{"formula": "Hf2MnCo3", "sg": "R-3m, rhombohedral", "case": "ε_biax = -1.5% in the (0001) plane, all other strains zero", "xc": "PBEsol", "remark": "doubtful", "E_MCA (positive: easy axis, negative: easy plane) [meV atom⁻¹]": -0.221, "MAE density (easy axis if positive) [MJ/m³]": -2.772}
{"formula": "Ba2SrAl2SnO9", "sg": "P-3m1", "case": "+2.25% biaxial strain in the (0001) plane", "xc": "r2SCAN", "lattice parameter along the a axis [angstrom]": 5.724, "cell length c [angstrom]": 6.753, "mass density [g/cm3]": 5.885, "⟨dNN⟩ [angstrom]": 2.122, "minimum first-shell distance around O [angstrom]": 1.945, "longest O–neighbour distance in the first coordination sphere [angstrom]": 2.083}
{"formula": "TaSi3C4", "sg": "Amm2, orthorhombic", "case": "at 12 gigapascals", "xc": "HSE06", "calculated energy band gap [eV]": 0.00}
{"formula": "niobium dicarbide (NbC2)", "sg": "P6/mmm, hexagonal", "xc": "MS2", "V/N [Å³/atom]": 9.0}
{"formula": "ZrNb2Si3Ge3", "sg": "C2, monoclinic", "xc": "SOGGA11", "ΔEf [eV atom⁻¹]": -0.48}
{"formula": "Sn2Ge2Si3", "sg": "R3m, rhombohedral", "case": "+0.8% biaxial strain parallel to (0001)", "xc": "BEEF-vdW", "V/N [Å³/atom]": 26.2}
{"formula": "Heusler TiCu2Al", "xc": "MS2", "ΔEf [eV atom⁻¹]": -0.33}
{"formula": "Cd3S2Se", "sg": "R3m", "xc": "TASK", "calculated direct gap Eg,dir [eV]": 2.252}
{"formula": "Na2TeCl4Br2", "sg": "I4/mmm, tetragonal", "xc": "r2SCAN", "calculated energy band gap [eV]": 2.36}
{"formula": "Co2CuIn", "sg": "P4/mmm, tetragonal", "xc": "MGGAC", "remark": "doubtful", "average electron speed at the Fermi level [10⁵ m/s]": 4.872}
{"formula": "HfRuI6", "sg": "P-31m, trigonal", "xc": "rev-vdW-DF2", "isotropic shear modulus μ (Hill approximation) [GPa]": 8.49, "isotropic Young's modulus in the Voigt–Reuss–Hill (VRH) scheme [GPa]": 20.80, "stiffness matrix element C11 [GPa]": 20.43, "stiffness matrix element C12 [GPa]": 4.45, "stiffness matrix element C13 [GPa]": 6.90}
{"formula": "CdMoF6", "sg": "R-3, rhombohedral", "case": "ε_biax = +1.6% in the (0001) plane, all other strains zero", "xc": "HSE06", "remark": "doubtful: it relaxed to a cell whose proportions differ from the given one's by over 8%", "magnetic moment [μB per atom]": 0.25}
{"formula": "CrTi2MoN4", "sg": "R3m, rhombohedral", "xc": "r2SCAN", "magnetic moment [μB per atom]": 0.30}
{"formula": "InAlGe2O7", "sg": "C2/m, monoclinic", "xc": "MACE-MPA-0 (machine-learned potential)", "remark": "without LO-TO splitting", "highest-frequency Γ mode without LO–TO splitting [cm^-1]": 860}
{"formula": "CdZn4S3Se2", "sg": "I-4m2", "xc": "PET-MAD-S 1.6 (machine-learned potential)", "isotropic shear modulus μ (Hill approximation) [GPa]": 26.94, "isotropic Young's modulus in the Voigt–Reuss–Hill (VRH) scheme [GPa]": 71.12, "stiffness matrix element C11 [GPa]": 109.8, "stiffness matrix element C12 [GPa]": 31.41, "stiffness matrix element C13 [GPa]": 54.78, "stiffness matrix element C33 [GPa]": 91.19}
{"formula": "sillenite-type Bi12TiO20", "xc": "r2SCAN", "calculated direct gap Eg,dir [eV]": 3.223}
{"formula": "YNi2Ga2", "sg": "Fddd, orthorhombic", "xc": "BEEF-vdW", "ΔEf [eV atom⁻¹]": -0.51}
{"formula": "BaAl2O4", "sg": "P6322", "case": "-1.2% biaxial strain in the (0001) plane", "xc": "HSE06", "strain along the (0001) plane normal [%]": 0.526}
{"formula": "TlVS2O8", "sg": "C2/m", "xc": "PBEsol", "average DOS within approximately ±0.4 eV of the Fermi level [states/eV per atom]": 0.275, "spin polarization P close to the Fermi level [%]": 100, "largest atomic spin magnetic moment [Bohr magnetons]": 1.848}
{"formula": "In5Zn", "sg": "Pmma", "xc": "r2SCAN", "mass density [g/cm3]": 7.157, "⟨dNN⟩ [angstrom]": 2.986, "lattice parameter along the a axis [angstrom]": 9.139, "b-axis lattice constant [angstrom]": 3.625, "cell length c [angstrom]": 8.956, "average distance from the In site to its first coordination shell [angstrom]": 3.326}
{"formula": "mercury sulfide (HgS)", "sg": "Pnma, orthorhombic", "xc": "r²SCAN+rVV10", "hole effective mass (harmonic mean over directions) [m₀]": 0.750}
{"formula": "Cr3Si-type Mo3Pt", "case": "-1% biaxial strain parallel to (001)", "xc": "MS1", "average DOS within approximately ±0.2 eV of the Fermi level [states/eV per atom]": 0.986, "total energy per atom referenced to zero strain [meV atom⁻¹]": 5.866, "mean in-plane stress σ∥ (positive = tensile) [GPa]": -6.144}
{"formula": "FeIr4Cd3", "sg": "P4/mmm, tetragonal", "xc": "MACE-MPA-0 (machine-learned potential)", "min. optical phonon freq. at Γ (imag. as negative) [cm^-1]": 26.52}
{"formula": "CsRbNa2Cd2O4", "sg": "C2, monoclinic", "case": "+1.2% biaxial strain parallel to (001)", "xc": "PET-OMat-S (machine-learned potential)", "V/N [Å³/atom]": 19.7}
{"formula": "CrMn2I6", "sg": "C2/m", "xc": "B1WC", "magnetic moment [μB per atom]": 1.56}
{"formula": "TiNbPt14", "sg": "P-1, triclinic", "xc": "r²SCAN+rVV10", "remark": "doubtful: it includes the strain energy of another functional's geometry", "ΔEf [eV atom⁻¹]": -0.45}
{"formula": "ScTiMn4", "sg": "F-43m, cubic", "case": "moments aligned ↑↑↓↓", "xc": "MS-PBEl", "remark": "doubtful: it includes the strain energy of another functional's geometry", "energy difference ΔE with respect to the FM-initialised solution [meV per Mn atom]": -1.188}
{"formula": "stannite-type Cu2CdSiTe4", "case": "-1.5% biaxial strain parallel to (100)", "xc": "HSE06", "cell length c [angstrom]": 11.72, "mass density [g/cm3]": 5.791, "⟨dNN⟩ [angstrom]": 2.582, "minimum first-shell distance around Cu [angstrom]": 2.582, "longest Cu–neighbour distance in the first coordination sphere [angstrom]": 2.584, "experiment": "unstrained Cu2CdSiTe4 (stannite, I-42m): density 5.86 g/cm³ (300 K, X-ray); unstrained Cu2CdSiTe4 (tetragonal, I-42m): c = 11.802 Å"}
{"formula": "Ag2SiS3", "sg": "P21/c, monoclinic", "case": "+3% biaxial strain parallel to (001)", "xc": "PBEsol", "calculated energy band gap [eV]": 1.23}
{"formula": "MgTiCl6", "sg": "R-3, rhombohedral", "xc": "HISS", "incompressibility [GPa]": 25}
{"formula": "Zr5Si4", "sg": "R-3m, rhombohedral", "xc": "SG4", "average DOS within approximately ±0.2 eV of the Fermi level [states/eV per atom]": 0.342}
{"formula": "Sr3Al2SnGe", "sg": "Imm2, orthorhombic", "xc": "PET-OMat-S (machine-learned potential)", "ΔEf [eV atom⁻¹]": -0.50}